- ordered Hf$_{0.5}$Zr$_{0.5}$O$_2$ [Pc], gold at the hafnium position, N↑ − N↓ equivalent to 0 μB at q = -1 and 1 μB at q = -2: DD-r²SCAN + one-dimensional multiphonon theory with HSE06 coupling (remark: such values missed their lab check badly, and real capture can be far faster) direct nonradiative multiphonon electron capture cross section at T = 300 K, initial charge state -1 5.6e-22 cm²
- reaction MoH2Cp2* + O* → MoH2(cyclo[CCHCHCHCH])(Cp)* + OH* on Mo(110): optB88-vdW//rev-vdW-DF2 (remark: this method puts whole depositions too far uphill; an adsorbate's ring lies on the surface, and has nearly left its metal) ΔE of reaction with adsorbates at infinite separation 0.36 eV
- gaseous VO(OiPr), name: isopropoxooxovanadium: binary-encounter-Bethe (BEB) theory on G0W0 levels//ωB97X-D3(BJ) (remark: not checked against measurements) maximum total ionisation cross section by electron impact 16.5 Å², electron energy at the peak of the ionisation cross section 82 eV
- amorphous 2:1:3 indium-gallium-zinc oxide, O atom (bonded to 1 Ga and 2 Zn; 2.94 Å from the defect) at interstitial H (charge -1; as H on metal; nearest metals Ga at 1.6 Å, Zn at 1.9 Å, Zn at 3.1 Å, In at 3.2 Å and In at 3.3 Å): HSE06 on r²SCAN geometries (remark: such values missed their lab check; a learned potential made the glass; usually not the lowest form at this charge; includes a lasting rearrangement of the glass) ¹⁷O quadrupolar coupling constant C_Q 3.76 MHz
- titanium monosilicide [Pnma], Ti randomly substituted for Si, 24% Si-site defects, equivalent to 12.0 in every 100 lattice sites, spins initialized ferromagnetically: PBEsol (remark: the lattice partly rebuilt itself on relaxing; a cell changed shape, which a film might not allow; relaxed without spin) shortest Si–Si distance 2.35 Å, closest Si···Ti contact 2.42 Å, shortest Ti–Ti distance 2.42 Å
- antipolar orthorhombic (Pbca) ZrO2, clamped to the polar phase's (011) plane at +1% biaxial strain, in its own lowest orientation: HSE06 on r²SCAN+rVV10 geometries (remark: not checked against measurements) energy of the highest filled state with respect to the polar Pca2_1 film's, with the anions as the alignment reference -0.11 eV, CBO with respect to the polar Pca21 film, aligned at the anions -0.16 eV
- amorphous In$_2$O$_3$ (a-In$_2$O$_3$), In atom (bonded to 5 O; to 6 O without the defect; 2.47 Å from the defect) at an O vacancy holding one H (charge +1; as H on metal; the missing O was bonded to 4 In; nearest metals In at 2.3 Å, In at 2.4 Å, In at 2.5 Å, In at 2.6 Å and In at 3.5 Å): HSE06 on r²SCAN geometries (remark: such values missed their lab check, which had only other elements; a learned potential made the glass) C_Q (e²qQ/h) of ¹¹⁵In 283 MHz
- zinc blende Si$_{0.5}$Ge$_{0.5}$ [F-43m], platinum at the silicon position, an ordered alloy, charge +1, spin 1/2, about C3v symmetry, nucleus: Pt with 4 Ge at 2.42 to 2.43 Å, part of the defect and with the most spin: PBEsol on HSE06 geometries (remark: transition-metal guests' couplings missed their lab check; sensitive to the k-mesh; the orbital term is left out, and may be large) axial hyperfine parameter b for platinum-195 (defined by A∥ = a + 2b) 192 MHz
- otherwise H-terminated AlN(0001), reaction NH3(g) + C2H5* → NH2* + C2H6(g) (exchange with a surface group; the molecule's H atom bonds to the surface group's C atom, and the rest of the molecule stays on the surface) at a surface Al atom, θ(H) = 3/4, H adsorbed on a neighbouring Al atom, in-plane cell area 1.00 nm²: transition-state theory on r²SCAN+rVV10 (remark: not checked against measurements; a higher saddle may lie on the way; the barrier may be largely the molecule's release from another site) lg(k/s⁻¹), adsorbed state → TS, at 1100 °C 8.2, lg(k/s⁻¹), adsorbed state → TS, at 1350 °C 9.0, lg(k/s⁻¹), adsorbed state → TS, at 1600 °C 9.6
- adsorbed CH$_3$CH$_2$OH → adsorbed CH$_3$CH$_2$O + adsorbed H on Ir(111) bearing 2.5 Me-amd ligands per nm², 1.61 nm² cell, Me-amd: N,N'-dimethylacetamidinate: harmonic transition-state theory on optB88-vdW//rev-vdW-DF2 (remark: the same calculation in rev-vdW-DF2 missed its lab check on clean surfaces' barriers) decadic logarithm of the forward rate coefficient in s⁻¹ at 200 °C 6.1, decadic logarithm of the forward rate coefficient in s⁻¹ at 300 °C 7.2, decadic logarithm of the forward rate coefficient in s⁻¹ at 400 °C 7.9, 300 °C reverse rate constant per site at unit coverages, log10(k/s⁻¹) 8.3
- baddeleyite-type hafnium oxide, silicon at the hafnium position neighboring an oxygen vacancy defect, O site surrounded by 3 Hf atoms averaging 2.08 Å away, m$_{tot}$(q = -2) = 0 μB, m$_{tot}$(q = -3) = 1 μB, q = -2 not in its ground-state configuration: HSE06 (remark: it has rearranged away from the named sites; one charge is never the lowest (negative U)) (−2/−3) level relative to the valence band maximum 4.96 eV, (−2/−3) level's depth below the conduction band minimum 0.76 eV
- scandium trialuminide [Pm-3m], fluorine interstitial defect neighboring a scandium vacancy defect: LAK + defect scattering theory (remark: not checked against measurements) residual resistivity increase per at.% of defects, dilute limit 22.1 μΩ cm per at.%
- amorphous 5:1:6 indium-gallium-zinc oxide, O atom (bonded to 2 In, 1 Ga and 1 Zn; 3.26 Å from the defect) at interstitial H (charge -1; as a hydroxyl; nearest metals Zn at 2.3 Å, Zn at 2.6 Å, In at 2.7 Å, In at 2.9 Å and In at 2.9 Å): HSE06 on r²SCAN geometries (remark: such values missed their lab check; a learned potential made the glass; it may ionize in a larger cell; metals trap two of the electrons, and in HSE06 such forms are almost never as stable as charge +1; includes a lasting rearrangement of the glass) ¹⁷O quadrupolar coupling constant C_Q -3.28 MHz
- amorphous In-Ga oxide (In:Ga = 2:1), In atom (bonded to 5 O; 3.89 Å from the defect) at an O vacancy (charge 0; the missing O was bonded to 1 In and 2 Ga; nearest metals Ga at 1.7 Å, Ga at 2.0 Å, In at 2.4 Å, In at 2.9 Å and Ga at 3.7 Å): HSE06 on r²SCAN geometries (remark: such values missed their lab check, which had only other elements; a learned potential made the glass; it may ionize in a larger cell) C_Q (e²qQ/h) of ¹¹⁵In 187 MHz
- single H substituting for one O in amorphous In–W oxide of composition In:W = 5:1, mean over 3 sites with 2 In around the site, Fermi level at the conduction band minimum, against ½O2 and ½H2: HSE06 (remark: a learned potential made the glass; not checked against measurements; single trapped electrons weren't searched, and may be lower in hybrids; some of its traps are shallow in r2SCAN, and may ionise in a larger cell) formation energy at charge -1 4.30 eV
- C_Si at the (011) twin boundary in C54 TiSi$_2$, one solute per 1.13 nm² of boundary, lattice parameters ordered a < b < c: r²SCAN (remark: not checked against measurements; the fracture surfaces are metastable) free-surface segregation energy from its most stable form, off the lattice sites beside an empty Si site, in bulk TiSi2 (negative if bound) (solute at its most stable site on either fracture surface) -2.54 eV
- diamond cubic silicon, cobalt interstitial defect, charge 0, spin 1/2, about D3d symmetry, nucleus: Si with 4 Si at 2.36 Å, 5.88 Å from the atom with the most spin, mean of 2 alike: HSE06 (remark: not HSE06's ground state; the isotropic part lacks core polarization) isotropic HFCC of ²⁹Si -1.26 MHz, ²⁹Si dipolar hyperfine coupling T (A∥ = a$_{iso}$ + 2T) -0.37 MHz
- amorphous indium-zinc oxide (2:1 In:Zn), O atom (bonded to 4 In; 3.55 Å from the defect) at interstitial H (charge -1; as H on metal; nearest metals In at 1.9 Å, In at 2.0 Å, Zn at 2.9 Å, In at 3.1 Å and In at 3.1 Å): r²SCAN (remark: not checked against measurements; a learned potential made the glass; usually not the lowest form at this charge; without the cell's charged background, about 0.2 eV higher per unit of positive charge; with the core hole its sign may differ) initial-state O 1s binding energy relative to the average for oxygen in the defect-free film -0.09 eV, initial-state O 1s core-level binding energy shift relative to the same atom in the defect-free structure -0.01 eV
- cubic BAs [F-43m], He migration by the interstitial mechanism, path: the lowest for long-range travel, charge 0: PBEsol (remark: not checked against measurements) lowest principal value of the elastic dipole difference, saddle point minus orientation-averaged ground state (positive = expansive) -4.4 eV, intermediate principal value of the saddle-point elastic dipole tensor relative to the orientation-averaged ground state (positive = expansive) 5.2 eV, maximum eigenvalue of the elastic dipole difference P$_{saddle}$ − ⟨P$_{gs}$⟩, with ⟨ ⟩ the average over orientations (positive = expansive) 5.2 eV
- amorphous indium-gallium oxide (1:5 In:Ga), O atom (bonded to 1 In and 2 Ga; 2.34 Å from the defect) at an O vacancy holding two H (charge +2; as one H on metal and a hydroxyl; the missing O was bonded to 1 In and 2 Ga; nearest metals Ga at 1.8 Å, Ga at 1.9 Å, In at 2.3 Å, Ga at 3.1 Å and Ga at 3.3 Å): r²SCAN (remark: not checked against measurements; a learned potential made the glass; without the cell's charged background, about 0.2 eV higher per unit of positive charge; with the core hole its sign may differ) initial-state O 1s binding energy relative to the average for oxygen in the defect-free film 0.41 eV, initial-state O 1s core-level binding energy shift relative to the same atom in the defect-free structure 0.42 eV
- hafnium silicate [I4$_1$/amd], fluorine at the oxygen position neighboring titanium at the hafnium position, charge -1, spin 1, about Cs symmetry, nucleus: Ti with 7 O at 2.11 to 2.36 Å, part of the defect and with the most spin: HSE06 (remark: transition-metal guests' couplings missed their lab check; much of the isotropic part may be the PAW potential's error; the orbital term is left out, and may be large) A$_{iso}$(⁴⁷Ti) 43.2 MHz
- GaSb [F-43m], interstitial Zn at the Sb core of the 30° Shockley partial, Burgers vector 1/6⟨112⟩, line along ⟨110⟩, glide plane (111), core structure: glide set, with its core atoms paired along the line, one defect per 17.3 Å of line: r²SCAN (remark: this method missed its lab check in Si) E$_b$ to the dislocation (q = 0, E$_b$ > 0 attractive) 1.11 eV
- amorphous indium-gallium oxide (1:1 In:Ga), In atom (bonded to 5 O; 2.44 Å from the defect) at an O vacancy with one H 3.7 Å away (charge -1; as H on metal; the missing O was bonded to 1 In and 2 Ga; the metals nearest to the vacant site are In at 1.5 Å, In at 2.0 Å, In at 2.4 Å, In at 3.3 Å and Ga at 3.3 Å): HSE06 on r²SCAN geometries (remark: such values missed their lab check, which had only other elements; a learned potential made the glass; it may ionize in a larger cell; metals trap two of the electrons, and in HSE06 such forms are almost never as stable as charge +1) C_Q (e²qQ/h) of ¹¹⁵In 384 MHz
- layered hexagonal (held flat) Al0.75Sc0.25N with C on 4.17% of the anion sites and O on 4.17% of the anion sites, stress-free, one quasi-random Al36Sc12C2N44O2 cell: r²SCAN (remark: not checked against measurements) a-axis length 3.388 Å, lattice constant c 4.307 Å